First-principles data

Formula, Space group, Case, Theory, Work function Φ [eV]
Ca4Hg3Sb, I4/mmm, (314)-oriented surface, r2SCAN meta-GGA, 3.03